DFT results

- ordered Sb$_{2}$Te$_{0.5}$Se$_{2.5}$ (Cm, #8): LDA (remark: doubtful: it includes the strain energy of another functional's geometry) enthalpy of mixing ΔH$_{mix}$ from the R$\bar{3}$m end members Sb$_{2}$Te$_{3}$ and Sb$_{2}$Se$_{3}$ -3.279 meV per atom